Calculated properties

| Crystal | System | Theory | Result |
|---|---|---|---|
| intermediate in the aqueous cleavage of the Si-C bond of Si(OH)F2-CH3 (a cluster model of a low-k organosilicate) by water | 3 further explicit waters, in pure water, associative path; at this point: adduct | ωB97M-V/SMD//B3LYP-D4 | Si-C Wiberg bond order (bond to the leaving group) 0.79; intrinsic atomic orbital charge on the central Si 1.89 e; intrinsic atomic orbital charge on the leaving C -0.94 e |
| the first transition state in the aqueous cleavage of the Si-C bond of Si(OH)3-C2H5 (a cluster model of a low-k film, as made or after a plasma) by OH⁻ | 3 further explicit waters, etchant at 1 mol/L, associative path; at this point: Si-O forms | ωB97M-V/SMD//B3LYP-D4 | Si-C Wiberg bond order (bond to the leaving group) 0.75; intrinsic atomic orbital charge on the central Si 1.79 e; intrinsic atomic orbital charge on the leaving C -0.73 e; Si-O Wiberg bond order (forming bond) 0.23 |
| second transition state in the aqueous cleavage of the Si-C bond of SiF-CH2 at a corner of the cage Si4(CH2)6, whose other corners bear H (a cluster model of SiC) by HF | 3 further explicit waters, etchant at 1 mol/L, associative path; at this point: Si-C breaks and 2 H transfers | ωB97M-V/SMD//B3LYP-D4 | Si-C Wiberg bond order (bond to the leaving group) 0.28; intrinsic atomic orbital charge on the central Si 1.72 e; intrinsic atomic orbital charge on the leaving C -1.16 e |
| the intermediate in the aqueous cleavage of the Si-C bond of Si(OH)3-CH2SiH3 (a cluster model of SiC or SiCO) by acid hydrolysis with H3O⁺ | 4 further explicit waters, etchant at 1 mol/L, direct path with no adduct; at this point: with the bond whole | ωB97M-V/SMD//B3LYP-D4 | Si-C Wiberg bond order (bond to the leaving group) 0.29; intrinsic atomic orbital charge on the central Si 1.95 e; intrinsic atomic orbital charge on the leaving C -1.00 e |
| second transition state in the aqueous cleavage of the Si-C bond of Si(OH)3-CH=CH2 (a cluster model of a low-k film, as made or after a plasma) by acid hydrolysis with H3O⁺ | 3 further explicit waters, etchant at 1 mol/L, direct path with no adduct; at this point: Si-O forms and Si-C breaks | ωB97M-V/SMD//B3LYP-D4 | Si-C Wiberg bond order (bond to the leaving group) 0.14; intrinsic atomic orbital charge on the central Si 1.93 e; intrinsic atomic orbital charge on the leaving C -0.24 e; Si-O Wiberg bond order (forming bond) 0.05 |
| first transition state in the aqueous oxidation of the Si-C bond of SiF3-CH3 (a cluster model of a low-k organosilicate) by peracetic acid | 3 further explicit waters, etchant at 1 mol/L, multistep oxidation; at this point: 2 Si-O bonds form and H transfer | ωB97M-V/SMD//B3LYP-D4 | Si-C Wiberg bond order (bond to the leaving group) 0.80; intrinsic atomic orbital charge on the central Si 1.92 e; intrinsic atomic orbital charge on the leaving C -0.95 e |
| transition state in the aqueous cleavage of the Si-C bond of Si(CH2SiH3)(OH)2-CH2SiH3 (a cluster model of SiC or SiCO) by water | 3 further explicit waters, in pure water, direct path with no adduct; at this point: Si-O forms, Si-C breaks and 4 H transfers | ωB97M-V/SMD//B3LYP-D4 | Si-C Wiberg bond order (bond to the leaving group) 0.17; intrinsic atomic orbital charge on the central Si 1.78 e; intrinsic atomic orbital charge on the leaving C -1.22 e; Si-O Wiberg bond order (forming bond) 0.65 |
| first transition state in the aqueous cleavage of the Si-C bond of Si(OH)F2-CH2SiH3 (a cluster model of SiC or SiCO) by acid hydrolysis with H3O⁺ | 3 further explicit waters, etchant at 1 mol/L, associative path; at this point: Si-O forms | ωB97M-V/SMD//B3LYP-D4 | Si-C Wiberg bond order (bond to the leaving group) 0.81; intrinsic atomic orbital charge on the central Si 1.92 e; intrinsic atomic orbital charge on the leaving C -1.14 e; Si-O Wiberg bond order (forming bond) 0.20 |